Simulation summary

BaMnCO3F2 (P63/m), H substituting for O, 1 in 18
functional: DD-r2SCANH
remark: doubtful
computed largest eigenvalue gap in the neighborhood of the Fermi level: 4.226 eV

rhombohedral Ir₃VY₂ (R3̄m)
functional: r2SCAN
lattice parameter a: 5.562 Å
c: 11.91 Å

monoclinic Zn₃Hg₂S₄Se (Cm)
functional: HSE06
computed lowest direct bandgap: 1.637 eV

tetragonal Cu₄Pt₅ (I4/mmm), (100) surface, 16.1 Å film
functional: r2SCAN+SOC
density of states within about 0.2 eV of the Fermi energy: 0.876 states/eV per atom